First-principles data

Within HSE06 on r2SCAN geometries, an O atom (bonded to 1 In, 1 Ga and 1 Zn; to 2 In, 1 Ga and 1 Zn without the defect; 3.40 Å from the defect) at interstitial H (charge -1; as H on metal; nearest metals In at 1.9 Å, In at 1.9 Å, Zn at 2.9 Å, Ga at 3.1 Å and Zn at 3.7 Å) in a-InGaZnO4 (cooling rate 270 K/ps) (remark: such values missed their lab check; a learned potential made the glass; usually not the lowest form at this charge) is found to have a quadrupole coupling C_Q of ¹⁷O of 2.75 MHz.
Within r2SCAN with semicore states, an O atom (bonded to 3 Ga at 1.81 to 2.07 Å) in non-crystalline In-Ga oxide of metal composition In:Ga = 1:5 (quenched, defect-free, sample ID 1) (remark: such values missed their lab check; a learned potential made the glass) is found to have a quadrupole coupling C_Q of ¹⁷O of 6.28 MHz.
An O atom (bonded to 4 In; 3.93 Å from the defect) at an O vacancy (charge 0; the missing O was bonded to 1 In, 1 Ga and 2 Zn; nearest metals Ga at 1.7 Å, In at 1.9 Å, Zn at 2.0 Å, Zn at 2.6 Å and Ga at 2.8 Å) in amorphous In-Ga-Zn-O (In:Ga:Zn = 2:1:3) was studied in LAK on r2SCAN geometries (remark: such values missed their lab check; a learned potential made the glass; it may ionize in a larger cell), where its quadrupole coupling C_Q of ¹⁷O equals -1.28 MHz.
Within HSE06 on r2SCAN geometries, an O atom (bonded to 3 In; 3.01 Å from the defect) at interstitial H (charge -1; as a hydroxyl; nearest metals In at 2.6 Å, In at 2.7 Å, In at 2.8 Å, In at 2.9 Å and In at 2.9 Å) in amorphous In-Zn oxide (In:Zn = 5:1) (remark: such values missed their lab check; a learned potential made the glass; it may ionize in a larger cell; metals trap two of the electrons, and in HSE06 such forms are almost never as stable as charge +1; includes a lasting rearrangement of the glass) is found to have a quadrupole coupling C_Q of ¹⁷O of 5.38 MHz.
An O atom (bonded to 1 In, 1 Ga and 2 Zn at 1.89 to 2.25 Å) in amorphous In-Ga-Zn-O (In:Ga:Zn = 1:3:2) (quenched, defect-free, sample ID 7) was studied in HSE06 on r2SCAN geometries (remark: such values missed their lab check; a learned potential made the glass), where its quadrupole coupling C_Q of ¹⁷O equals 1.84 MHz.
Within r2SCAN with semicore states, an O atom (bonded to 2 In, 1 Ga and 1 Zn at 1.90 to 2.36 Å) in amorphous In-Ga-Zn-O (In:Ga:Zn = 2:2:1) (quenched, defect-free, sample ID 3) (remark: such values missed their lab check; a learned potential made the glass) is found to have a quadrupole coupling C_Q of ¹⁷O of -1.64 MHz.
An O atom (bonded to 1 Ga and 3 Zn at 1.87 to 2.17 Å) in non-crystalline Ga-Zn oxide of metal composition Ga:Zn = 1:2 (quenched, defect-free, sample ID 1) was studied in r2SCAN (remark: such values missed their lab check; a learned potential made the glass), where its quadrupole coupling C_Q of ¹⁷O equals 2.06 MHz and its field-gradient asymmetry η equals 0.70.
An O atom (bonded to 3 In; to 3 In and 1 Ga without the defect; 2.87 Å from the defect) at an O vacancy holding one H (charge -1; as H on metal; the missing O was bonded to 1 In and 2 Ga; nearest metals Zn at 1.7 Å, In at 1.8 Å, In at 2.3 Å, In at 2.4 Å and Ga at 3.5 Å) in amorphous In-Ga-Zn-O (In:Ga:Zn = 4:1:1) was studied in r2SCAN (remark: such values missed their lab check; a learned potential made the glass; metals trap two of the electrons, and in HSE06 such forms are almost never as stable as charge +1; the sign means little, as η is near 1), where its quadrupole coupling C_Q of ¹⁷O equals 3.12 MHz and its field-gradient asymmetry η equals 0.91.
Within LAK on r2SCAN geometries, an O atom (bonded to 2 In and 2 Ga; 3.49 Å from the defect) at interstitial H (charge +1; as a hydroxyl; nearest metals In at 2.7 Å, In at 2.7 Å, In at 2.8 Å, In at 3.2 Å and Ga at 3.4 Å) in amorphous In-Ga-Zn oxide (In:Ga:Zn = 2:1:1) (remark: such values missed their lab check; a learned potential made the glass) is found to have a quadrupole coupling C_Q of ¹⁷O of 3.13 MHz.
Within HSE06 on r2SCAN geometries, an O atom (bonded to 2 In and 1 Ga; 3.90 Å from the defect) at an O vacancy holding two H (charge +2; as one H on metal and a hydroxyl; the missing O was bonded to 1 In and 2 Ga; nearest metals In at 1.8 Å, Ga at 1.8 Å, Ga at 2.7 Å, Ga at 2.9 Å and Ga at 3.5 Å) in amorphous In-Ga oxide (In:Ga = 3:1) (remark: such values missed their lab check; a learned potential made the glass) is found to have a quadrupole coupling C_Q of ¹⁷O of 4.25 MHz.
Within HSE06 on r2SCAN geometries, an O atom (bonded to 1 In and 4 Zn; to 1 In and 3 Zn without the defect; 3.57 Å from the defect) at an O vacancy holding two H (charge +2; as one H on metal and a hydroxyl; the missing O was bonded to 2 In and 2 Zn; nearest metals Zn at 1.8 Å, Zn at 2.3 Å, In at 2.5 Å, In at 2.6 Å and Zn at 2.8 Å) in non-crystalline In-Zn oxide of metal composition In:Zn = 1:3 (remark: such values missed their lab check; a learned potential made the glass) is found to have a quadrupole coupling C_Q of ¹⁷O of 1.50 MHz.
An O atom (bonded to 1 In and 2 Ga at 1.89 to 2.13 Å) in amorphous In-Ga-Zn oxide (In:Ga:Zn = 3:1:2) (defect-free, quenched sample 2) was studied in r2SCAN (remark: such values missed their lab check; a learned potential made the glass), where its quadrupole coupling C_Q of ¹⁷O equals 4.23 MHz and its field-gradient asymmetry η equals 0.55.